First-principles data

| crystal | space group | system | functional | remark | result |
|---|---|---|---|---|---|
| one additional C atom incorporated in an amorphous Mo₂C matrix | - | in one cell, at the highest saddle of the easiest endless path, with nearby atoms Mo 1.91, Mo 1.98, Mo 2.14, Mo 2.15, C 2.18 Å away, without zero-point energy | r²SCAN | not checked against measurements; exchange with the host's own atoms wasn't searched, and may be easier; for H in metallic glasses such barriers are mostly above the measured ones; a learned potential made the glass | activation energy of permeation per atom, from diamond 2.35 eV; activation energy for diffusion Qd 2.91 eV |
| monoclinic ZrO2 | P21/c | Au on Zr's site, charge 0, spin 1/2, about C1 symmetry, nucleus: Zr with 7 O at 2.06 to 2.25 Å, 4.77 Å from the atom with the most spin | DD-PBE0 on HSE06 geometries | this charge is never the stable one | CQ(⁹¹Zr) -32.1 MHz; N↑ − N↓ in the atom's Voronoi cell 0.001 electrons |